Calculated properties

r2SCAN+rVV10 run on GaCa2NaCl6 in R3, #146 finished: average Bader charge of Na = 0.89 e, average Bader charge of Ca = 1.60 e, average Bader charge of Ga = 0.75 e, average Bader charge of Cl = -0.81 e
r²SCAN run on InZn3Ca2 in Cm, #8 finished: ε″ (interband, 0.5 eV) = 52, ε″ (interband, 0.75 eV) = 43, ε″ (interband, 1 eV) = 43, ε″ (interband, 1.25 eV) = 28, ε″ (interband, 1.5 eV) = 28, ε″ (interband, 2 eV) = 22
r2SCAN+rVV10 run on PdSrTe in I41md, #109 finished: CBM effective mass = 0.97 m0
r2SCAN+U run on NiZnO2 in R-3m, #166 finished: CBM effective mass = 0.27 m0
r2SCAN+U run on VOF2 in Cc, #9 finished: antiferromagnetic transition temperature = 14 K, T_MFA = 24 K, Weiss temperature = -18 K, total magnon bandwidth W_mag = 14 meV, highest magnon speed = 4.5 km s⁻¹, lowest magnon propagation speed = 1.5 km s⁻¹
r²SCAN run on LaAuZnGe2 in I-4m2 finished: abs(C_Q) for Zn = 10.3 MHz, highest pure quadrupole resonance frequency of zinc = 3.08 MHz, EFG V_zz (Ge) = 7.21 ×10²¹ V/m², η_Q(Ge) = 0.11, abs(C_Q) for Ge = 34.2 MHz, highest pure quadrupole resonance frequency of germanium = 5.69 MHz
r²SCAN run on Hf5Sc3N8 in R-3m, #166 finished: EFG V_zz (Sc) = 0.02 ×10²¹ V/m²
r²SCAN run on Al2ZnIr2MnTi2 in P-4m2, #115 finished: interband ε_2 averaged over 800–2500 nm = 13
r2SCAN+SOC run on Ca5As3H in P63/mcm, #193 finished: energy separation of the spin-split valence bands = 0.00 meV, coefficient α of the SOC-induced valence-band spin splitting = 0.00 eV Å, conduction-band spin splitting Δ_c = 0.00 meV, linear spin-splitting coefficient of the conduction band = 0.00 eV Å
r2SCAN+SOC run on Ir3Cr in Pmmn, #59 finished: m_L(Cr) with spins along the c direction = 0.105 μB, local orbital moment on Cr for spin quantisation along the a axis = 0.066 μB
HSE run on Cs3Nd2HoO6 in C2/m (remark: 4f levels left out) finished: calculated E_g = 3.9 eV
r²SCAN run on TlPd3H in Pm-3m, #221 finished: bulk modulus K = 151 GPa
r2SCAN+U+rVV10 run on MgInVCl6 in C2 finished: avg. Bader vol. (Mg) = 5.4 Å3, avg. Bader vol. (In) = 30.2 Å3, avg. Bader vol. (V) = 9.4 Å3, avg. Bader vol. (Cl) = 31.0 Å3
r2SCAN+U run on FeCu6O8 in Fm-3m, #225 finished: solar absorptivity of the opaque material = 76 %, visible light transmittance of a 10 nm film = 61 %, interband ε_2 averaged over 800–2500 nm = 5.9
r2SCAN+U run on Ni4Li3KF12 in Im-3, #204 finished: formation enthalpy = -2.6 eV/atom
r²SCAN run on TlNa4F5 in C2/m, #12 finished: avg. Bader vol. (Na) = 8.2 Å3, avg. Bader vol. (Tl) = 26.0 Å3, avg. Bader vol. (F) = 16.6 Å3